First-principles data

| Formula | Case | Theory | Remark | Result |
|---|---|---|---|---|
| HCOOH(a) → HCO(a) + OH(a) on the ruthenium (10-15) surface | - | harmonic transition-state theory on optB88-vdW//rev-vdW-DF2 | the same calculation in rev-vdW-DF2 missed its lab check on barriers | log10 of the forward rate constant in s⁻¹ (200 °C) 9.5; log10 of the forward rate constant in s⁻¹ (300 °C) 10.2; log10 of the forward rate constant in s⁻¹ (400 °C) 10.7; log10 of the backward rate constant in s⁻¹ (300 °C, per site at unit coverages) 0.8; log10 of the reaction probability per collision from the gas (300 °C) 0.0 |
| the reaction CH3CH* → CH3C* + H* on Si-terminated Mo3Si(110) | - | harmonic transition-state theory on optB88-vdW//rev-vdW-DF2 | the same calculation in rev-vdW-DF2 missed its lab check on barriers | log10 of the forward rate constant in s⁻¹ (200 °C) 9.2; log10 of the forward rate constant in s⁻¹ (300 °C) 9.9; log10 of the forward rate constant in s⁻¹ (400 °C) 10.4; log10 of the backward rate constant in s⁻¹ (300 °C, per site at unit coverages) 11.8 |
| the reaction MoCpN* → MoN* + (Cp)* on Mo(110) | - | harmonic transition-state theory on r2SCAN+rVV10//rev-vdW-DF2 | the same calculation in rev-vdW-DF2 missed its lab check on barriers | log10 of the forward rate constant in s⁻¹ (200 °C) 3.4; log10 of the forward rate constant in s⁻¹ (300 °C) 5.0; log10 of the forward rate constant in s⁻¹ (400 °C) 6.2; log10 of the backward rate constant in s⁻¹ (300 °C, per site at unit coverages) 7.8 |
| c-[C(C)CHCHCHCH]* + O* → c-[C(C)CCHCHCH]* + OH* on Ir(211) | - | harmonic transition-state theory on RPBE//rev-vdW-DF2 | the barrier may be too low, as DFT didn't follow the whole path | log10 of the forward rate constant in s⁻¹ (200 °C, per site at unit coverages) -2.9; log10 of the forward rate constant in s⁻¹ (300 °C, per site at unit coverages) -0.1; log10 of the forward rate constant in s⁻¹ (400 °C, per site at unit coverages) 1.8; log10 of the backward rate constant in s⁻¹ (300 °C, per site at unit coverages) 2.1 |
| the reaction Cu(P(CH3)3)(Cp)* + O* → Cu(cyclo[CCHCHCHCH])(P(CH3)3)* + OH* on Cu(111) | - | harmonic transition-state theory on optB88-vdW//rev-vdW-DF2 | the same calculation in rev-vdW-DF2 missed its lab check on barriers; a lower minimum lies just before the saddle | log10 of the forward rate constant in s⁻¹ (200 °C, per site at unit coverages) 10.4; log10 of the forward rate constant in s⁻¹ (300 °C, per site at unit coverages) 10.9; log10 of the forward rate constant in s⁻¹ (400 °C, per site at unit coverages) 11.2 |
| reaction C6H6* → cyclo[CCHCHCHCHCH]* + H* on Al-terminated γ-TiAl(110) | - | harmonic transition-state theory on optB88-vdW//rev-vdW-DF2 | the same calculation in rev-vdW-DF2 missed its lab check on barriers | log10 of the forward rate constant in s⁻¹ (200 °C) -1.0; log10 of the forward rate constant in s⁻¹ (300 °C) 1.4; log10 of the forward rate constant in s⁻¹ (400 °C) 3.0; log10 of the backward rate constant in s⁻¹ (300 °C, per site at unit coverages) 3.1; log10 of the reaction probability per collision from the gas (300 °C) -9.1 |
| elementary step Al(iPr-MeAMD)(C2H5)2* → Al(C2H5)2* + iPr-MeAMD* over CoAl(110) with mixed Al/Co termination | iPr-amd: N,N'-diisopropylacetamidinate | harmonic transition-state theory on rev-vdW-DF2 | this method missed its lab check on barriers | log10 of the forward rate constant in s⁻¹ (200 °C) 12.6; log10 of the forward rate constant in s⁻¹ (300 °C) 12.7; log10 of the forward rate constant in s⁻¹ (400 °C) 12.8; log10 of the backward rate constant in s⁻¹ (300 °C, per site at unit coverages) 8.7; log10 of the reaction probability per collision from the gas (300 °C) 0.0 |
| dissociation of adsorbed CH2CHCHCH into adsorbed CH2CHCHC and H on Rh(111) | - | harmonic transition-state theory on r2SCAN+rVV10//rev-vdW-DF2 | the same calculation in rev-vdW-DF2 missed its lab check on barriers; the slab's lower magnetic state isn't used | log10 of the forward rate constant in s⁻¹ (200 °C) 10.7; log10 of the forward rate constant in s⁻¹ (300 °C) 11.2; log10 of the forward rate constant in s⁻¹ (400 °C) 11.5; log10 of the backward rate constant in s⁻¹ (300 °C, per site at unit coverages) 7.9 |
| Si(CH3)(CHCH2)* → SiCH3* + CH2CH* on Al-terminated θ-CuAl2(001) | - | harmonic transition-state theory on rev-vdW-DF2 | this method missed its lab check on barriers | log10 of the forward rate constant in s⁻¹ (200 °C) 4.3; log10 of the forward rate constant in s⁻¹ (300 °C) 5.9; log10 of the forward rate constant in s⁻¹ (400 °C) 7.0; log10 of the backward rate constant in s⁻¹ (300 °C, per site at unit coverages) 3.8 |
| the reaction CH3* → CH2* + H* on Al/Rh-terminated RhAl(110) | - | harmonic transition-state theory on rev-vdW-DF2 | this method missed its lab check on barriers | log10 of the forward rate constant in s⁻¹ (200 °C) 7.1; log10 of the forward rate constant in s⁻¹ (300 °C) 8.1; log10 of the forward rate constant in s⁻¹ (400 °C) 8.9; log10 of the backward rate constant in s⁻¹ (300 °C, per site at unit coverages) 9.6 |
| SiFN(CH3)2(ads) → SiN(CH3)2(ads) + F(ads) on Si-terminated tetragonal WSi2(112) | - | harmonic transition-state theory on RPBE//rev-vdW-DF2 | - | log10 of the forward rate constant in s⁻¹ (200 °C) 6.6; log10 of the forward rate constant in s⁻¹ (300 °C) 7.8; log10 of the forward rate constant in s⁻¹ (400 °C) 8.7; log10 of the backward rate constant in s⁻¹ (300 °C, per site at unit coverages) 4.9 |
| SiCl4(ads) → SiCl3(ads) + Cl(ads) on Si-terminated CoSi2(111) | - | harmonic transition-state theory on RPBE//rev-vdW-DF2 | the reactant is unbound in this method, so this means little | log10 of the forward rate constant in s⁻¹ (200 °C) -2.4; log10 of the forward rate constant in s⁻¹ (300 °C) 0.2; log10 of the forward rate constant in s⁻¹ (400 °C) 2.0 |